Computed values

Formula & Case & Functional & Remark & Log10 of the net rate per site in s⁻¹, ignoring competing reactions (150 °C) & Log10 of the net rate per site in s⁻¹, ignoring competing reactions (250 °C) & Log10 of the net rate per site in s⁻¹, ignoring competing reactions (350 °C) \\
\hline
methylated amorphous SiO2 (a model of SiOCH), with 2.8 Si-CH3 and 1.4 OH per nm² & reaction [C4H12NSi]* + Ru(tmm)(CO)3 → [C4H12NSi]Ru(tmm)(CO)2* + CO (Ru(tmm)(CO)3 = tricarbonyl(trimethylenemethane)ruthenium) at a full inhibitor layer of bis(dimethylamino)dimethylsilane (bound by SiMe2(NMe2)2 + H* → SiC4H12N* + C2H7N; 0.7 per nm²), 1.45 nm² cell, gas at 10 Pa & transition-state theory on HSE06-D3(BJ)//r2SCAN+rVV10 & not checked against measurements; an unconfirmed saddle; one patch of a glass that a learned potential made; the slab may have a lower form; with estimated vibrations & -18.2 & -14.8 & -12.5 \\